Calculated properties

At the DFT-r2SCAN level, HfTi$_{4}$C$_{2}$N$_{3}$ (C2/m) shows a minimum interatomic distance of 2.100 Å. According to TPSS, a neutral Ca vacancy in Ca2NBr (R-3m) (28-atom cell) has a net magnetic moment of the simulation cell (spin only) of 2.001 Bohr magnetons and a maximum local spin moment of 0.392 Bohr magnetons. At the MGGAC level, a (010)-oriented PtPdTeSe$_{3}$ surface (Pc) (6.0 Å film) shows a work function Φ of 4.89 eV. According to DFT-r2SCAN, a Co substitutional on Ni (next to 3 Ga, 1 La, 3 Ni and 3 Y) in LaYNi$_{4}$Ga$_{2}$ (P-6m2) (1 in 16) has a ΔE$_{sub}$ of 0.76 eV. At the r²SCAN+SOC level, a neutral Mg vacancy (site 2 of 3) in Ba2Mg4In3Ga (P-4m2) (30-atom cell) (remark: doubtful: the average over energy may be far from the value at the Fermi level itself, and can even change the other way) shows a DOS within ~0.4 eV of E$_{F}$ of 0.523 states/eV per atom. At the PET-OMat-S (machine-learned potential) level, CsBiSTe (R3m) shows a formation energy of -0.68 eV atom⁻¹. According to DFT-HSE06, a Br substitutional on O (2-fold site) in indium vanadate-V (1 in 16) has an a of 5.072 Å, a unit-cell edge length b of 6.139 Å, a unit-cell parameter c of 5.025 Å, an avg. dopant–NN distance of 2.517 Å and a ΔV$_{atom}$/V$_{atom}$ of 14.71 %. According to DFT-r2SCAN, a neutral Cu monovacancy in PtCu$_{6}$ (R-3) (28-atom cell) has an average outward relaxation of the first-neighbor shell around the defect of -0.019 Å and a max. displacement of host atoms of 0.050 Å.